Simulation summary

With HSE06, we obtain for the (11-20) surface plane of RhPd (P3m1) (thickness t = 5.4 Å) an average DOS within approximately ±0.2 eV of the Fermi level of 0.926 states/eV per atom.
With r2SCAN+D3(BJ)-ATM+SOC, we obtain for the (10-10) surface plane of LaPdCd (P-62m) (thickness t = 13.2 Å) an average DOS within approximately ±0.2 eV of the Fermi level of 0.778 states/eV per atom.
With PBEsol, we obtain for a (110) film of W6Ag (about 8 Å thick ({521} on the underlying cubic axes)) an average DOS within approximately ±0.2 eV of the Fermi level of 0.853 states/eV per atom.
Calculations on a 2D sheet of Ta3WSe8 (Cm) (layer count 1) with r2SCAN+D3(BJ) yield an average DOS within approximately ±0.2 eV of the Fermi level of 0.436 states/eV per atom.
Calculations on the (110) surface plane of HfAlC2 (P4/mmm) (thickness t = 13.5 Å) with r2SCAN+SOC yield an average DOS within approximately ±0.2 eV of the Fermi level of 0.569 states/eV per atom.
With HSE06, we obtain for CrIr4 (I4/m) an average DOS within approximately ±0.2 eV of the Fermi level of 0.700 states/eV per atom.
Calculations on Ti3MoC4 (I4/mmm) with BEEF-vdW yield an average DOS within approximately ±0.2 eV of the Fermi level of 0.308 states/eV per atom.
With AM05, we obtain for the (110) surface plane of Ti3In (Fm-3m) (thickness t = 9.3 Å) (remark: doubtful: the cells may differ in a second way, such as a distortion that only some of them made, so their differences needn't come from the stated change) an average DOS within approximately ±0.2 eV of the Fermi level of 1.290 states/eV per atom, a spin polarization near the Fermi level of 6.86 % and a largest atomic spin magnetic moment of 0.846 μB.
With HSEsol, we obtain for Zr4NiGe (I422) an average DOS within approximately ±0.2 eV of the Fermi level of 0.839 states/eV per atom.
Calculations on Ca2AgIn (Fm-3m) with r2SCAN yield an average DOS within approximately ±0.2 eV of the Fermi level of 0.607 states/eV per atom, an average Fermi velocity of 6.853 10⁵ m/s, a shear modulus (VRH average) of 19.15 GPa, a Hill Young's modulus EH of 49.47 GPa, a stiffness matrix element C11 of 50.84 GPa and a stiffness matrix element C12 of 33.97 GPa.
Calculations on the (110) surface plane of NiCu2Zn3 (P4/mmm) (thickness t = 3.7 Å) with LDA (remark: doubtful) yield an average DOS within approximately ±0.2 eV of the Fermi level of 0.433 states/eV per atom.
With PBEsol, we obtain for the (100) surface plane of PtNi6Zn2 (C2/m) (thickness t = 3.8 Å) an average DOS within approximately ±0.2 eV of the Fermi level of 1.451 states/eV per atom, a spin polarization near the Fermi level of -62.86 % and a largest atomic spin magnetic moment of 0.723 μB.